Computed values

- Al<sub>5</sub>Ir<sub>6</sub>Si [Cmmm]: GGA-PBEsol density of states within about 0.4 eV of the Fermi energy 0.473 states/eV per atom
- MoCuO<sub>4</sub> [C2/c]: rVV10 density of states within about 0.4 eV of the Fermi energy 0.379 states/eV per atom, spin polarization ratio near the Fermi energy -32.87 %, polycrystalline shear modulus in the Voigt-Reuss-Hill approximation 21.64 GPa, Young's modulus E in the Hill approximation 58.41 GPa, largest atomic spin magnetic moment 0.556 μ_B, Poisson's ratio ν<sub>H</sub> in the Hill approximation 0.350
- InSb [Cmcm]: AM05 density of states within about 0.4 eV of the Fermi energy 0.416 states/eV per atom
- Pd<sub>8</sub>Mn [I4/mmm], (110)-layered antiferromagnetic order: HSE06 density of states within about 0.4 eV of the Fermi energy 0.603 states/eV per atom, largest atomic spin magnetic moment 4.464 μ_B
- Y<sub>3</sub>MgLi<sub>2</sub>S<sub>6</sub> [C2/m], +2.25% shear deformation between [001] and [010]: GGA-PBEsol density of states within about 0.4 eV of the Fermi energy 0.219 states/eV per atom, ΔE vs. the undeformed cell 1.130 meV/atom, stress in shear 0.833 GPa
- Au<sub>2</sub>Cr [Pnma]: LDA (remark: not the ground state) density of states within about 0.4 eV of the Fermi energy 0.959 states/eV per atom, spin polarization ratio near the Fermi energy 45.80 %, largest atomic spin magnetic moment 3.330 μ_B
- RhRu<sub>3</sub>Y<sub>2</sub>B<sub>4</sub>C<sub>2</sub> [C222]: LDA (remark: doubtful: the average over energy may be far from the value at the Fermi level itself, and can even change the other way) density of states within about 0.4 eV of the Fermi energy 0.695 states/eV per atom
- In<sub>2</sub>Sr<sub>3</sub>O<sub>4</sub>Te<sub>2</sub> [R-3m], 4.5 GPa: r²SCAN+D3(BJ) (remark: doubtful: it relaxed to a cell whose proportions differ from the given one's by over 8%) density of states within about 0.4 eV of the Fermi energy 0.225 states/eV per atom